Computed values

Q: What does r²SCAN+rVV10 give for SiH2Cl2 adsorbed on bare MgO(100) (coverage 0.71 per nm², intact) (remark: a bond of the surface opens)?
A: The shortest Cl(adsorbate)-Mg(surface) bond length is 2.49 angstrom, the shortest Si(adsorbate)-O(surface) bond length is 1.68 angstrom, the largest Δd(Si-Cl) on adsorption is 0.269 angstrom and the largest Δd(Si-H) on adsorption is 0.005 angstrom.